Calculated properties

Calculations on Sn substituting for Si in WGeSi (Cmcm) (1 in 12) with MACE-MPA-0 (machine-learned potential) yield a substitution energy of 1.83 eV.
With PBE+D3(BJ), we obtain for Al substituting for Si (site 4 of 4) in SnSi4C3Ge2 (Cm) (1 in 12) (remark: doubtful: it includes the strain energy of another functional's geometry) a substitution energy of 0.11 eV.
Calculations on S substituting for Te in HfZrSe2Te2 (P2/m) (1 in 8) with rVV10 yield a substitution energy of -1.32 eV.
Calculations on Si substituting for As (next to 3 Al and 1 Ga) in Ga2AlAs2Sb (P3m1) (1 in 8) with PBEsol yield a substitution energy of 1.33 eV.
With r2SCAN, we obtain for Ta on the Nb site in NbMoS4 (P-6m2, #187) (1/4 substitution) (remark: doubtful: it includes the strain energy of another functional's geometry) a substitution energy of -0.03 eV.
With vdW-DF-cx, we obtain for Pt substituting for Pd in SrPd2Ge2 (I4/mmm) (1 in 10) (remark: doubtful: it includes the strain energy of another functional's geometry) a substitution energy of -0.11 eV.
With PBE, we obtain for B on the C site in Si2GeC (P6_3mc, #186) (1/8 substitution) a substitution energy of -1.33 eV.
With PBE, we obtain for Bi on the Ca site in orthorhombic calcium hydride (1/8 substitution) (remark: doubtful: it includes the strain energy of another functional's geometry) a substitution energy of 4.53 eV.
Calculations on S on the Br site in a sheet of nickel dibromide (NiBr2) (1/24 substitution) with r2SCAN+rVV10 yield a substitution energy of 1.79 eV.
Calculations on Sb on the Ge site in ordered Si0.5Ge0.5 (P-6m2, #187) (doped at 1 in 18, biaxially strained by +0.8% in the (0001) plane) with LDA (remark: doubtful: it includes the strain energy of another functional's geometry) yield a substitution energy of 0.78 eV.
Calculations on Sb on the Ge site in ordered W0.5Mo0.5Ge0.5Si1.5 (P4mm, #99) (1/4 substitution) with PBEsol yield a substitution energy of 1.51 eV.
With PBE, we obtain for B on the C site in TaWC (P3m1, #156) (1/9 substitution) (remark: doubtful: it includes the strain energy of another functional's geometry) a substitution energy of -0.06 eV.